First-principles data

## amorphous SiO2 with 4.1 OH per nm², band of the bend of OH bonded to Si (mixed with the motion of the slab's own bonds; the higher in wavenumber of 2 such; one mode per cell) at the reacting site before the step O-H* + Si(nPr)Cl3 → O-Si(nPr)Cl2* + HCl, 1.5 nm² cell
r2SCAN+rVV10 results
remark: such values missed their lab check in r2SCAN+rVV10; one small patch, and a learned potential made the glass; less sure, as it couples to atoms that were held
harmonic frequency: 868 cm-1